{"compound": "ScAlN2", "space_group": "#115", "method": "GGA-PBEsol", "remark": "doubtful: it includes the strain energy of another functional's geometry", "energy of mixing ΔE_mix (reference states: AlN and ScN, both in space group F-43m) [meV atom⁻¹]": 101.2}
{"compound": "NbSSe", "system": "sheet", "method": "DFT-LDA", "remark": "doubtful", "electronic DOS in a window of about ±0.4 eV centered on the Fermi energy [states/eV per atom]": 0.527}
{"compound": "Sn4Sb2BrCl", "space_group": "P2/m", "method": "DFT-LDA", "remark": "doubtful: it includes the strain energy of another functional's geometry", "energy of mixing ΔE_mix (reference states: Sn2SbCl and Sn2SbBr, both in space group R-3m) [meV atom⁻¹]": 3.195}
{"compound": "CuPt-ordered InGaAs2", "space_group": "R3m", "system": "(11-20) surface, 10.4 Å film", "method": "r2SCAN meta-GGA", "calculated VBM–CBM gap [eV]": 1.10, "measured": "Ga0.5In0.5As (alloy, F-43m): band gap 0.72 eV (polycrystal, 300 K, direct, n = 5e16 to 2.5e18 cm-3, photoconductivity)"}
{"compound": "Na6O2BrCl", "space_group": "#225", "system": "I on the Br site, 1 in 4", "method": "WC", "remark": "doubtful: it includes the strain energy of another functional's geometry", "substitution energy E_sub [eV]": 0.56}
{"compound": "wurtzite SiGe", "system": "neutral interstitial Si, 48-atom cell, Ge-rich", "method": "GGA-PBEsol", "remark": "doubtful: it includes the strain energy of another functional's geometry", "defect formation enthalpy ΔH_f [eV]": 2.64}
{"compound": "PbIBr (lead bromide iodide)", "system": "two-dimensional crystal", "method": "r2SCAN+rVV10", "electron affinity [eV]": 3.94}
{"compound": "MnCr2O4 (manganese chromite)", "space_group": "#109", "system": "neutral Cr monovacancy, 28-atom cell, from the pure elements", "method": "GGA-PBEsol", "defect formation enthalpy ΔH_f [eV]": 3.16}
{"compound": "InGaPAs", "space_group": "P3m1", "system": "neutral As vacancy (site 3 of 3), 36-atom cell, from the pure elements", "method": "GGA-PBE", "defect formation enthalpy ΔH_f [eV]": 1.76}
{"compound": "ScInO3", "space_group": "R-3", "system": "(0001) surface, 19.4 Å film", "method": "GGA-PBE", "⟨d_NN⟩ [Å]": 2.082, "z_max − z_min of the slab's atomic positions [Å]": 17.30, "minimum nearest-neighbour distance [Å]": 2.004}
{"compound": "hcp ruthenium", "space_group": "#194", "method": "DFT-LDA", "electronic DOS in a window of about ±0.2 eV centered on the Fermi energy [states/eV per atom]": 0.806, "⟨v_F⟩ [10⁵ m/s]": 6.743}
{"compound": "Sr2Sc2CAs2", "space_group": "#187", "system": "neutral C monovacancy, 28-atom cell, from the pure elements", "method": "GGA-PBEsol", "defect formation enthalpy ΔH_f [eV]": -0.45}
{"compound": "MnS2", "space_group": "Fd-3m", "system": "(001) surface, 4.7 Å film", "method": "GGA-PBEsol", "specific surface energy [J/m^2]": 0.53}
{"compound": "Al8C3Si2Ge", "space_group": "#8", "method": "GGA-PBE", "heat of formation [eV atom⁻¹]": 0.13}
{"compound": "Pa3Sb4", "space_group": "#220", "system": "Zr on the Pa site, 16.7% Zr", "method": "r2SCAN meta-GGA", "electronic DOS in a window of about ±0.4 eV centered on the Fermi energy [states/eV per atom]": 1.912}
{"compound": "Sb2Se3 (antimony selenide)", "space_group": "#62", "system": "two-dimensional crystal, 1 layer", "method": "PBE+D3(BJ)", "cleavage energy [J/m^2]": 0.55}